Computed values

Formula, Space group, Theory, Mixing enthalpy with respect to F-43m AlN and F-43m AlP [meV atom⁻¹]
tetragonal Al2PN, P-4m2, LAK, 329.3